HSE06-D3(BJ)//r2SCAN+rVV10 predicts that the reaction Hf* + 4 F* + 2 CH3OH(g) → HfF2(OCH3)2(g) + 2 HF(g) at the added Hf atom (originally bonded to 6 F) on HfF4 (100) with one HfF4 unit added (surface unit cell of 1.52 nm²) (remark: r2SCAN+rVV10 missed its lab check on which materials etch) has an overall reaction energy per atom removed of 2.40 eV. RPBE//r2SCAN+rVV10 predicts that the reaction Sc* + 3 F* + SiI4(g) → Sc vacancy + ScF2I(g) + SiFI3(g) at a top Sc atom (originally bonded to 6 F) on ScF3(100) at its sixfold site (1.62 nm² cell) (remark: r2SCAN+rVV10 missed its lab check on which materials etch; includes a rearrangement of the surface; the vacancy's form may be peculiar to r2SCAN+rVV10) has an overall reaction energy per atom removed of 3.92 eV. RPBE//r2SCAN+rVV10 predicts that the reaction Y* + 3 F* + 3 SiI4(g) → Y vacancy + YI3(g) + 3 SiFI3(g) at a top Y atom (originally bonded to 3 O and 3 F) on fluorinated (111)-oriented slab of bixbyite Y2O3 with 3.1 × 10¹⁴ fluorine atoms per cm² (surface unit cell of 1.94 nm²) (remark: r2SCAN+rVV10 missed its lab check on which materials etch) has an overall reaction energy per atom removed of 5.13 eV. ωB97M-V//r2SCAN+rVV10 predicts that the reaction Hf* + 4 F* + 4 Ga(NMe2)3(g) → Hf vacancy + Hf(NMe2)4(g) + 4 GaF(NMe2)2(g) at a top Hf atom (originally bonded to 6 F) on HfF4 in amorphous form (surface unit cell of 1.39 nm²) (remark: r2SCAN+rVV10 missed its lab check on which materials etch; one site of one small amorphous model) has an overall reaction energy per atom removed of 4.98 eV.